At the RPBE on rescaled r2SCAN geometries level, a free-standing 0.57 nm thick (110) film of CuAl2 (I4/mcm) (5 atomic layers, both faces Al-terminated and cut 1.35 Å above the next Al layer, 300 K, current along [001]) (remark: not checked against measurements) shows a ballistic conductance per width of 6.64 G₀/nm, a ballistic conductance per cross-sectional area of 0.893 ×10¹⁵ S/m², a ratio to the bulk's ballistic conductance per area of 0.791 and a ratio to the bulk's conductivity (at the same constant relaxation time) of 0.489.

At the optB88-vdW//rev-vdW-DF2 level, the SiHCl3 adsorbate on a Mo/Si-terminated (110) slab of tetragonal MoSi2 (remark: the same calculation in rev-vdW-DF2 missed its lab check) shows an adsorption energy (negative if bound) of -1.77 eV and a formation energy (against HCl(g), SiH4(g) and H2(g)) of -4.27 eV.

At the r2SCAN+rVV10 level, the reaction Ru(tmm)(CO)3 → Ru(tmm)(CO)2* + CO (Ru(tmm)(CO)3 = tricarbonyl(trimethylenemethane)ruthenium) at a full inhibitor layer of butyltrihydroxysilane (bound by Si(nBu)(OH)3 → SiC4H11O3* + H*; 2.8 per nm²) on methylated amorphous SiO2 (a model of SiOCH), with 2.8 Si-CH3 and 1.4 OH per nm² (1.45 nm² cell) (remark: a surface atom is drawn up, over an unknown barrier; an unconfirmed saddle; one patch of a glass that a learned potential made; the slab may have a lower form) shows a reacting Ru-O distance at the transition state of 3.03 Å and a reacting Ru-C distance at the transition state of 3.31 Å.

At the r2SCAN+rVV10 level, bis(cyclopentadienyl)dihydridomolybdenum adsorbed on Pt (111), bare (1.07 nm² periodic slab model) (remark: its electronic state is in doubt; the adsorbed molecule has a nearly broken bond) shows a shortest distance from the molecule's Mo to the surface's Pt of 2.51 Å, a shortest distance from the molecule's C to the surface's Pt of 2.09 Å, a shortest distance from the molecule's H to the surface's Pt of 1.75 Å, an elongation of the molecule's most stretched Mo-C bond on adsorption of 95 % and a net Bader charge of the adsorbed molecule of 0.73 e.

According to r2SCAN+rVV10//rev-vdW-DF2, the reaction Hacac* → acac* + H* on Si-terminated MnP-type RhSi(011) (axes b < a < c) (Hacac: acetylacetone (enol), acac: acetylacetonate) (remark: not checked against measurements) has a reaction energy (each species adsorbed separately) of -0.60 eV.

At the ωB97M-V//ωB97X-D3(BJ) level, the gas-phase DEA reaction SbH2Cl + e⁻ → SbH2 + Cl⁻ (remark: not checked against measurements) shows a thermochemical threshold energy at 0 K of -0.38 eV.

According to r2SCAN+rVV10//rev-vdW-DF2, CHCHCH adsorbed on Si-terminated CoSi2(111) precovered with 16.1 Si per nm² (1.12 nm² cell) (remark: the same calculation in rev-vdW-DF2 missed its lab check on clean surfaces) has a formation energy (against CH4(g) and H2(g)) of 3.97 eV and a change in adsorption energy from the clean surface (positive if weaker) of 0.54 eV.

At the r2SCAN-D4/SMD//B3LYP-D4 level, Si–N bond cleavage in Si(CH2SiH3)(OH)2-NHSiH3 (a cluster model of SiCN) by HF2⁻ in aqueous solution (microsolvated by 3 extra waters, 1 mol/L etchant, associative route) (remark: this method missed its lab check; the change with temperature is unreliable; ωB97M-V's Si-N barriers are far below those from measured etch rates) shows a log10 of the Eyring rate per bond in s⁻¹ (80 °C, 1 mol/L of etchant) of 2.6.

At the ωB97M-V//r2SCAN+rVV10 level, Si(OEt)4 adsorbed on amorphous InGaZnO4 with 6.9 OH per nm² (molecular adsorption, coverage 0.86 nm⁻²) (remark: not checked against measurements; partly dissociated, with a bond stretched by over 18%; one small patch, and a learned potential made the glass; the surface is metastable, as it has a lower form; a bond of the surface opens) shows an adsorption energy (negative if bound) of -1.84 eV.

According to r2SCAN+rVV10, a free-standing (010) film of 10 cation layers cut from β (C2/m) Ga2O3 (indexed on a 12.2 × 3.0 × 5.8 Å cell, with 3 × (O replaced by 2 F) on each face per 69 Å² cell) (remark: not checked against measurements) has an effective coordination number in cation layer 1 (counted from the surface, mean of both faces) of 4.8, an effective coordination number in cation layer 2 (counted from the surface, mean of both faces) of 4.9, an effective coordination number in cation layer 3 (counted from the surface, mean of both faces) of 4.8, an effective coordination number in cation layer 4 (counted from the surface, mean of both faces) of 4.9 and an effective coordination number in cation layer 5 (counted from the surface, mean of both faces) of 4.9.

At the r2SCAN meta-GGA level, a Ga atom (bonded to 4 O at 1.80 to 1.90 Å) in amorphous mixed oxide of indium, gallium and zinc in the atomic proportions 1:4:1 (quenched structure 1, no defects) (remark: such values missed their lab check; a learned potential made the glass) shows a quadrupole coupling C_Q of ⁷¹Ga of 22.6 MHz and a field-gradient asymmetry η of 0.17.

According to r2SCAN meta-GGA, an O atom (of a hydroxyl; neighbours Ga at 2.15 Å (which has 5 O), In at 2.19 Å (6 O), In at 2.27 Å (3 O); H at 0.969 Å; 0.97 Å from the defect) at interstitial H (charge -1; as a hydroxyl; nearest metals In at 2.6 Å, Ga at 2.6 Å, In at 2.6 Å, Ga at 2.9 Å and Ga at 3.3 Å) in amorphous mixed oxide of indium, gallium and zinc in the atomic proportions 1:2:1 (remark: such values missed their lab check; a learned potential made the glass; metals trap two of the electrons, and in HSE06 such forms are almost never as stable as charge +1; includes a lasting rearrangement of the glass) has a quadrupole coupling C_Q of ¹⁷O of -5.80 MHz and a field-gradient asymmetry η of 0.26.

At the r2SCAN-D4/SMD//B3LYP-D4 with no outer waters and a literature proton hydration energy level, the aqueous ionization of [Pb(NO3)(H2O)4]⁺ to [Pb(NO3)(OH)(H2O)2] and H⁺ accompanied by H2O loss (ligand, in any protonation state: nitrate) (remark: the same calculation in ωB97M-V/SMD missed its lab check; the method's mean absolute error on like measurements is 4.0 log units) shows a pKa at 25 °C of 5.2.

According to one-shot HSE06 on r2SCAN+rVV10 orbitals and geometries, a vacuum-separated HfO2 (001) slab containing 6 cation planes and constructed from the non-centrosymmetric orthorhombic structure (space group Pca2_1) (polar c axis, 4 H2O adsorbed on each surface per 26 Å² cell, surfaces labeled by the as-cut polarization) (remark: not checked against measurements) has an energy of the crystal that it was cut from relative to the bulk monoclinic (P21/c) phase of 71.9 meV per cation.

At the r2SCAN meta-GGA level, a Ge dangling bond back-bonded to three Ge atoms near the GeO2/Ge(001) interface (1.5 Å into the Ge from interface 2, total charge +1, reaction: Ge-H + H on an anion → bare Ge + H2) (remark: one path at one site in one model; the reactants have a lower arrangement; not checked against measurements) shows an energy of the initial state relative to the neutral dangling bond alone, H2 in the gas and a hole at the valence edge of Ge of -0.41 eV.

At the DFT (PBEsol) level, an isolated Co adatom on a pseudomorphic Nb monolayer on Ta(110) (remark: not checked against measurements; functionals disagree on its spin; the added element's arrangement is assumed) shows a hopping diffusion barrier in the easiest direction of 0.478 eV.

At the CCSD(T) with measured sublimation enthalpies level, the reaction MoHCp(CO)3(g) + 5 H2O2(g) → Mo(s) + 5 CO2(g) + 3 CO(g) + 8 H2(g) shows a reaction enthalpy at 298 K of -13.28 eV.

According to r2SCAN-D4//PBE0-D3(BJ), the gas-phase reaction InH2(tBu) → InH + isobutane (remark: not checked against measurements) has a reaction enthalpy at 298 K of -31.7 kJ/mol.

According to r2SCAN+rVV10 on rescaled r2SCAN geometries, H_i in hexagonal VN (vanadium mononitride) (P-6m2) (1 bar H2 atmosphere, in the absence of compound formation) (remark: not checked against measurements) has a log10 of the solubility in H atoms per host atom (100 °C) of -17.2, a log10 of the solubility in H atoms per host atom (400 °C) of -11.3 and a log10 of the solubility in H atoms per host atom (800 °C) of -8.6.

According to r2SCAN meta-GGA, an O atom (bonded to 1 In and 3 Zn; 3.93 Å from the defect) at an O vacancy holding one H (charge -1; as H on metal; the missing O was bonded to 2 In and 1 Zn; nearest metals In at 1.6 Å, In at 2.1 Å, In at 2.2 Å, Zn at 2.6 Å and Zn at 3.1 Å) in amorphous mixed oxide of indium, gallium and zinc in the atomic proportions 3:1:1 (remark: such values missed their lab check; a learned potential made the glass; it may ionize in a larger cell; metals trap two of the electrons, and in HSE06 such forms are almost never as stable as charge +1; the sign means little, as η is near 1) has a quadrupole coupling C_Q of ¹⁷O of 2.41 MHz and a field-gradient asymmetry η of 0.97.

According to RPBE, vacancy-assisted diffusion of substitutional cobalt on silver sites in face-centered cubic elemental silver (path: the lowest for long-range travel) (remark: a rival form or path lies close; the same calculation in PBEsol missed its lab check) has a lowest principal value of the saddle's elastic dipole less the ground state's orientation average (positive if it expands the crystal) of -0.2 eV, a middle principal value of the saddle's elastic dipole less the ground state's orientation average (positive if it expands the crystal) of 1.0 eV and a highest principal value of the saddle's elastic dipole less the ground state's orientation average (positive if it expands the crystal) of 4.6 eV.

According to r2SCAN+rVV10, Ti(OiPr)4 adsorbed on fluorinated α-Al2O3(0001), with 15.3 bridging F per nm² (molecular adsorption, coverage 0.73 nm⁻²) has a deformation energy of the surface of 0.02 eV, a deformation energy of the adsorbate of 0.05 eV, an interaction energy of the deformed adsorbate and surface of -0.87 eV and a nonlocal dispersion term of the adsorption energy of -0.65 eV.

At the ωB97M-V/SMD//B3LYP-D4 with 12 explicit outer waters and a learned potential's vibrations level, the aqueous conversion of [Hf(C4H3O6)(OH)3(H2O)]²⁻ (octahedral, singlet, ligand bound by 1 alcohol O and 1 carboxyl O, protonated at alcohol O) to [Hf(C4H3O6)(OH)3]²⁻ (octahedral, singlet, ligand bound by 1 alcohol O and 2 carboxyl O, protonated at alcohol O) (balanced by liquid water; ligand, in any protonation state: L-tartrate) (remark: not checked against measurements; unsure by about 10 kJ/mol) shows a standard Gibbs energy change at 25 °C of 8.0 kJ/mol.

At the scalar-relativistic CCSD(T) level, an isolated pair of neutral In atoms (lowest electronic state found, relative to the separate atoms) (remark: not checked against measurements) shows an interaction energy (2.6 Å apart) of -0.926 eV.

According to HSE06+rVV10 on r2SCAN+rVV10 geometries, one Sb atom on unsupported monolayer h-BN with one missing B atom (adsorption site, 71-atom periodic sheet) has a highest filled level relative to the vacuum (on the atom's side) of -6.38 eV and a lowest empty level relative to the vacuum (on the atom's side) of -1.30 eV.

According to LAK on r2SCAN geometries, an In atom (bonded to 6 O; 3.42 Å from the defect) at interstitial H (charge -1; as H on metal; nearest metals In at 1.7 Å, In at 2.1 Å, In at 3.1 Å, Ga at 3.2 Å and Ga at 3.4 Å) in amorphous In-Ga-Zn oxide (In:Ga:Zn = 4:1:1) (remark: such values missed their lab check, which had only other elements; a learned potential made the glass; usually not the lowest form at this charge) has a quadrupole coupling C_Q of ¹¹⁵In of -107 MHz.

At the r2SCAN + transition-state theory with a kT/h prefactor level, an O vacancy near the interface of amorphous SiO2 on amorphous InGaZnO4 (model 2) (5.4 Å into the amorphous SiO2 from interface 1, total charge 0, reaction: Si-Si + H2S → Si-SH + H-Si) (remark: one path at one site in one model; an end point may not be fully relaxed; more than one step, with one saddle converged; the path dips below its start; not checked against measurements) shows a log10 of the zero-point-corrected forward rate per second (at 125 °C) of -11.9 and a log10 of the zero-point-corrected forward rate per second (at 400 °C) of -1.5.

According to rev-vdW-DF2//r2SCAN+rVV10, the reaction Mo(cht)(CO)3 → Mo(cht)(CO)2* + CO* (Mo(cht)(CO)3 = tricarbonyl(cycloheptatriene)molybdenum) at a full inhibitor layer of butanethiol (bound by BuSH → C4H9S* + ½ H2; 5.6 per nm²) on TiN(100) (clean surface) (1.78 nm² periodic slab model) (remark: not checked against measurements; from a constrained structure, not a true saddle; its electronic state is in doubt; the reference layer relaxed to a lower form) has a transition-state energy (relative to the separated reactants) of 7.00 eV, an activation barrier (from the adsorbed state) of 7.39 eV and a shift of the transition-state energy by the inhibitor (inhibited less uninhibited surface, each at its best site) of 7.58 eV.

At the HSE06 on r2SCAN geometries level, a Zn atom (bonded to 4 O; 3.46 Å from the defect) at an O vacancy holding one H (charge +1; as H on metal; the missing O was bonded to 2 In and 1 Zn; nearest metals Zn at 1.9 Å, In at 1.9 Å, In at 2.1 Å, Zn at 3.4 Å and Zn at 3.5 Å) in In-Zn-O in the amorphous phase (In:Zn at. ratio 1:1) (remark: such values missed their lab check; a learned potential made the glass) shows a quadrupole coupling C_Q of ⁶⁷Zn of 24.2 MHz.

According to r2SCAN+rVV10 with HSE06 band edges, Ti_i in h-boron nitride (remark: a lower state may be missing; such peaks were too low in GaN) has an emission peak if radiative (hole capture at charge 0) of 3.40 eV.

According to r2SCAN+rVV10, initially bare monoclinic ZrO2(-111), after adsorbing 10.5 HCl per nm² (1.33 nm² cell) (remark: a rebuilt layer, which a real surface needn't reach) has a mean Bader charge (added Cl bonded to 1 Zr) of -0.69 e and a mean Cl-Zr bond length (added Cl bonded to 1 Zr) of 2.594 Å.

According to r2SCAN ΔSCF on r2SCAN+rVV10 geometries, a C atom (bonded to 3 H and Si; C-Si 1.86 Å; one of 5 alike) of intact adsorbed SiMe3(NHSiMe3) on bare (111)-oriented rhodium surface (areal coverage of 1.01 per square nanometer) (remark: not checked against measurements; at best metastable, as a reacted form is lower) has a core-level C 1s binding-energy shift (relative to C bonded to 3 H and Si in gaseous SiMe3(NHSiMe3), after adding the adsorbate-free surface's work function) of -0.77 eV, an initial-state part of the C 1s shift (relative to C bonded to 3 H and Si in gaseous SiMe3(NHSiMe3), after adding the adsorbate-free surface's work function) of 0.87 eV and a final-state (screening) part of the C 1s shift (relative to C bonded to 3 H and Si in gaseous SiMe3(NHSiMe3), after adding the adsorbate-free surface's work function) of -1.64 eV.